DFT results

Calculations on the recoil ejection of SiF2 from the surface of initially bare Si(100), with buckled dimers (p(2×2)), then modified (added F: 8.5 per nm²) (kick along the outward normal to the group SiF2 as a whole, which has 2 Si-Si bonds to the surface and whose Si lies 1.49 Å below the highest atom, 1.18 nm² cell at 0 K, one trajectory after a recoil of 5.12 eV) with r2SCAN molecular dynamics (remark: may be off, as the trajectory didn't conserve energy well) yield a potential energy gain after 543.79 fs of 4.62 eV.
Calculations on one impact of a neutral 25 eV He atom on clean W(100) surface (θ = 0° from the surface normal, impact parameter b = 1.36 Å (W, top layer) and 1.23 Å (W, depth 1.5 Å), T_slab = 0 K, depth = 0 at the topmost host atom, negative above) with r2SCAN molecular dynamics (remark: one trajectory, not a mean) yield a potential energy gain after 12.2 fs of 8.21 eV, a potential energy gain after 14.7 fs of 12.33 eV, a potential energy gain after 19.1 fs of 16.01 eV, a potential energy gain after 27.4 fs of 7.58 eV, a potential energy gain after 42.1 fs of 10.28 eV and a potential energy gain after 54.6 fs of 10.60 eV.